Computed values

Compound; System; Theory; Remark; Result
cubic boron nitride; H_i center, charge 0, spin 1/2, about C3v symmetry, nucleus: B with 4 N at 1.54 to 1.57 Å, 2.23 Å from the atom with the most spin, mean of 3 alike; DFT-HSE06; in a test radical the isotropic part was over 25% off the all-electron value; "¹¹B Fermi contact term A_iso 14.6 MHz; dipolar hyperfine coupling T of ¹¹B (A∥ = a_iso + 2T) -0.99 MHz"
alpha-quartz silica; B_Si-Cu_i complex, charge +1, spin 1/2, about C1 symmetry, nucleus: B with 4 O at 1.39 to 1.59 Å and 1 Cu at 2.53 Å, part of the defect, 2.53 Å from the atom with the most spin; PBEsol on HSE06 geometries; -; "¹¹B Fermi contact term A_iso -3.42 MHz; dipolar hyperfine coupling T of ¹¹B (A∥ = a_iso + 2T) 1.06 MHz; ¹¹B quadrupolar coupling constant CQ -1.59 MHz; spin density integrated over the atom's Voronoi cell -0.002 electrons"
4H-silicon carbide; B_C-F_C complex, 4H polytype, charge +1, spin 1/2, on the quasi-cubic site of C and the quasi-cubic site of C, about C1 symmetry, nucleus: B with 4 Si at 1.87 to 1.96 Å, part of the defect, 4.9 Å from the atom with the most spin; PBEsol on HSE06 geometries; this charge is never the stable one; "¹¹B Fermi contact term A_iso -1.08 MHz; dipolar hyperfine coupling T of ¹¹B (A∥ = a_iso + 2T) 1.78 MHz; ¹¹B quadrupolar coupling constant CQ 0.57 MHz; spin density integrated over the atom's Voronoi cell 0.021 electrons"